ZnInGaS4 (I-4, #82) by r²SCAN+rVV10 -> modulus of rigidity (G) 25 GPa, modulus of elasticity 64 GPa
silicon monotelluride (SiTe) (R3m, #160), (11-20) surface by r²SCAN+rVV10 -> specific surface energy 0.47 J/m²
NdNiAl2 (Cmcm, #63) by DFT-r2SCAN -> modulus of rigidity (G) 53 GPa, modulus of elasticity 132 GPa
ZrPd2Si2 (I4/mmm, #139), (102) surface by DFT-r2SCAN -> specific surface energy 1.63 J/m²
LaSbS (Pnma, #62) by DFT-r2SCAN -> crystal elongation from the Wulff construction 1.14, flatness of the equilibrium crystal shape 1.01, Wulff area ratio A_{hkl}/A_total for the dominant form 28 %, mean specific surface energy of the Wulff polyhedron 0.613 J/m², formation energy of a 5 nm nanoparticle -1.694 eV/atom, particle sphericity from the Wulff construction 0.93
Tl2BiAs (I-42d) by r²SCAN+rVV10 -> magnetic moment 0.00 μB/atom
MgSO4 (Pnma) by DFT-r2SCAN -> theoretical density 2.95 g/cm^3, ΔE vs. competing phases 5 meV atom⁻¹, energy of cohesion 4.76 eV/atom [lab value: MgSO4 (orthorhombic, Cmcm): density = 2.96 g/cm³; MgSO4 (phase not stated): cohesive energy = 2708.1 kJ/mol (298 K)]
Sc2Hf3N5 (C2/m, #12) by DFT-r2SCAN -> atomic volume 11.5 Å3/atom
ZnAl3 (Pm-3m, #221) by DFT-r2SCAN -> magnetic moment 0.00 μB/atom
silver thioarsenate (Ag3AsS4) (Pmn21, #31) by r²SCAN+rVV10 -> energy separation to the next conduction band at the CBM 0.71 eV, minimum energy spacing between the highest and second-highest valence bands near the band edge 0.00 eV, hole effective mass in the lightest direction 0.79 m₀, maximum eigenvalue of the hole effective-mass tensor 3.28 m₀, magnitude of the exchange splitting of the valence band edge 0.00 eV, energy separation between the highest and second-highest valence bands at the VBM k-point 0.05 eV
Zr7Al3C9 (P63/mmc), (0001) surface by DFT-r2SCAN -> specific surface energy 1.82 J/m²
Zr7In3N2 (Cmmm, #65), (010) surface by DFT-PBEsol -> specific surface energy 1.23 J/m²
BeCdSi2P4 (I-4, #82) by DFT-HSE06 -> HSE06 bulk modulus 91 GPa, shear modulus (HSE06) 56 GPa, HSE06 Young's modulus 140 GPa
ScZr3 (Pm-3m, #221) by DFT-r2SCAN -> bulk modulus 80 GPa
Ag2CuPSe4 (I-4) by DFT-r2SCAN -> formation enthalpy -0.17 eV/atom
Na2Sb4O11 (R-3c, #167) by an optimally tuned hybrid (PBE-based, with a spin-orbit correction) -> computed Eg,dir − Eg,fund (OT hybrid functional) 0.00 eV